Computed values

bare Cu(100), C atom (bonded to H and 2 O) of intact adsorbed HCOOH, coverage 0.99 per nm² | r2SCAN ΔSCF on r2SCAN+rVV10 geometries (remark: not checked against measurements) | core-level C 1s binding-energy shift (relative to C bonded to H and 2 O in gaseous HCOOH, after adding the adsorbate-free surface's work function) -3.47 eV | initial-state part of the C 1s shift (relative to C bonded to H and 2 O in gaseous HCOOH, after adding the adsorbate-free surface's work function) 1.19 eV | final-state (screening) part of the C 1s shift (relative to C bonded to H and 2 O in gaseous HCOOH, after adding the adsorbate-free surface's work function) -4.66 eV